[harmonic transition-state theory on rev-vdW-DF2] elementary step C2H5* → C2H4* + H* at the Co/Si-terminated (110) surface of CoSi2 (remark: this method missed its lab check on barriers; the barrier may be too low, as DFT didn't follow the whole path): log10(kf/s⁻¹) at 200 °C = 6.1, log10(kf/s⁻¹) at 300 °C = 7.2, log10(kf/s⁻¹) at 400 °C = 8.0, log10 kb (s⁻¹ per site, unit coverages) at 300 °C = 6.2
[harmonic transition-state theory on RPBE//rev-vdW-DF2] the reaction NbCp2* → Nb(Cp)* + (Cp)* on Si-terminated NbSi2(10-12): log10(kf/s⁻¹) at 200 °C = 12.4, log10(kf/s⁻¹) at 300 °C = 12.6, log10(kf/s⁻¹) at 400 °C = 12.7, log10 kb (s⁻¹ per site, unit coverages) at 300 °C = -0.9
[harmonic transition-state theory on RPBE//rev-vdW-DF2] reaction H2O* + O* → 2 OH* on Ru(0001) precovered with 11.8 O per nm², 1.02 nm² cell (remark: the layer rearranges into a higher form than its reference, and a lower one may exist): log10(kf/s⁻¹) at 200 °C, per site at unit coverages = 0.7, log10(kf/s⁻¹) at 300 °C, per site at unit coverages = 2.8, log10(kf/s⁻¹) at 400 °C, per site at unit coverages = 4.2
[harmonic transition-state theory on RPBE//rev-vdW-DF2] conversion of adsorbed HCOOH and adsorbed chlorine into adsorbed HCOO and adsorbed HCl on Mo(321): log10(kf/s⁻¹) at 200 °C, per site at unit coverages = -3.1, log10(kf/s⁻¹) at 300 °C, per site at unit coverages = -0.3, log10(kf/s⁻¹) at 400 °C, per site at unit coverages = 1.7, log10 kb (s⁻¹ per site, unit coverages) at 300 °C = 9.3
[harmonic transition-state theory on r2SCAN+rVV10//rev-vdW-DF2] the reaction Ta(CH3)3Cl2* + H* → Ta(CH3)2Cl2* + CH4* on Si-terminated TaSi2(10-12) (remark: the same calculation in rev-vdW-DF2 missed its lab check on barriers): log10(kf/s⁻¹) at 200 °C, per site at unit coverages = 3.2, log10(kf/s⁻¹) at 300 °C, per site at unit coverages = 5.0, log10(kf/s⁻¹) at 400 °C, per site at unit coverages = 6.3
[harmonic transition-state theory on optB88-vdW//rev-vdW-DF2] Al(CH3CH(CH2)CH3)2I* → Al(CH3CH(CH2)CH3)I* + CH3CH(CH2)CH3* on the Al-terminated Al3Ti(110) surface (remark: the same calculation in rev-vdW-DF2 missed its lab check on barriers; no saddle, as the path falls straight to the products): log10(kf/s⁻¹) at 200 °C = 13.0, log10(kf/s⁻¹) at 300 °C = 13.1, log10(kf/s⁻¹) at 400 °C = 13.1, log10 kb (s⁻¹ per site, unit coverages) at 300 °C = 9.4, log10 of the reaction probability per incident gas molecule at 300 °C = 0.0
[harmonic transition-state theory on rev-vdW-DF2] the reaction CH3CHCH3* → CH3CHCH2* + H* on Si-terminated C54-TiSi2(111) (remark: this method missed its lab check on barriers): log10(kf/s⁻¹) at 200 °C = -0.5, log10(kf/s⁻¹) at 300 °C = 1.8, log10(kf/s⁻¹) at 400 °C = 3.4, log10 kb (s⁻¹ per site, unit coverages) at 300 °C = 5.2
[harmonic transition-state theory on rev-vdW-DF2] surface reaction CH2C_ads → CH2_ads + C_ads at the Al-terminated (100) surface of RuAl (remark: this method missed its lab check on barriers): log10(kf/s⁻¹) at 200 °C = -4.2, log10(kf/s⁻¹) at 300 °C = -1.2, log10(kf/s⁻¹) at 400 °C = 0.9, log10 kb (s⁻¹ per site, unit coverages) at 300 °C = 3.0
[harmonic transition-state theory on r2SCAN+rVV10//rev-vdW-DF2] elementary step Ti(NH)Cl2* → Ti(NH)Cl* + Cl* at the N/Ti-terminated (100) surface of TiN (remark: the same calculation in rev-vdW-DF2 missed its lab check on barriers): log10(kf/s⁻¹) at 200 °C = 0.9, log10(kf/s⁻¹) at 300 °C = 3.0, log10(kf/s⁻¹) at 400 °C = 4.4, log10 kb (s⁻¹ per site, unit coverages) at 300 °C = 10.2
[harmonic transition-state theory on rev-vdW-DF2] the reaction AlH3Br* → AlH2Br* + H* on W(110) (remark: this method missed its lab check on barriers): log10(kf/s⁻¹) at 200 °C = 12.9, log10(kf/s⁻¹) at 300 °C = 12.9, log10(kf/s⁻¹) at 400 °C = 12.9, log10 kb (s⁻¹ per site, unit coverages) at 300 °C = 10.6
[harmonic transition-state theory on r2SCAN+rVV10//rev-vdW-DF2] NH(a) → H(a) + N(a) dissociation step on the Al-terminated (001) facet of θ-CuAl2 (remark: the same calculation in rev-vdW-DF2 missed its lab check on barriers): log10(kf/s⁻¹) at 200 °C = -6.5, log10(kf/s⁻¹) at 300 °C = -3.0, log10(kf/s⁻¹) at 400 °C = -0.6, log10 kb (s⁻¹ per site, unit coverages) at 300 °C = 2.3
[harmonic transition-state theory on rev-vdW-DF2] the reaction CCHCHCHC* + O* → CCHCCHC* + OH* on Co(0001) (remark: this method missed its lab check on barriers): log10(kf/s⁻¹) at 200 °C, per site at unit coverages = -4.5, log10(kf/s⁻¹) at 300 °C, per site at unit coverages = -1.5, log10(kf/s⁻¹) at 400 °C, per site at unit coverages = 0.6, log10 kb (s⁻¹ per site, unit coverages) at 300 °C = 5.2
[harmonic transition-state theory on rev-vdW-DF2] surface reaction SiCl3CH3(a) → CH3(a) + SiCl3(a) over Si-terminated IrSi(011) (axes b < a < c) (remark: this method missed its lab check on barriers; only an estimate, as no saddle converged): log10(kf/s⁻¹) at 200 °C = 0.2, log10(kf/s⁻¹) at 300 °C = 2.3, log10(kf/s⁻¹) at 400 °C = 3.8, log10 kb (s⁻¹ per site, unit coverages) at 300 °C = -8.9, log10 of the reaction probability per incident gas molecule at 300 °C = -9.9
[harmonic transition-state theory on RPBE//rev-vdW-DF2] CH3Cl* dissociation to CH3* + Cl* at the (111) surface of rhodium: log10(kf/s⁻¹) at 200 °C = 3.0, log10(kf/s⁻¹) at 300 °C = 4.8, log10(kf/s⁻¹) at 400 °C = 6.1, log10 kb (s⁻¹ per site, unit coverages) at 300 °C = -2.0, log10 of the reaction probability per incident gas molecule at 300 °C = -11.3
[harmonic transition-state theory on RPBE//rev-vdW-DF2] the reaction Mo(NH)Br* → Mo(NH)* + Br* on Mo/N-terminated β-Mo2N(001) (remark: the saddle has no imaginary mode on a rigid slab; the program warned about an electronic state): log10(kf/s⁻¹) at 200 °C = 4.2, log10(kf/s⁻¹) at 300 °C = 5.7, log10(kf/s⁻¹) at 400 °C = 6.8
[harmonic transition-state theory on rev-vdW-DF2] the reaction CH2CHCH2* → CH2CCH2* + H* on Si-terminated MnP-type RhSi(011) (axes b < a < c) (remark: this method missed its lab check on barriers): log10(kf/s⁻¹) at 200 °C = 1.0, log10(kf/s⁻¹) at 300 °C = 3.0, log10(kf/s⁻¹) at 400 °C = 4.5, log10 kb (s⁻¹ per site, unit coverages) at 300 °C = 6.6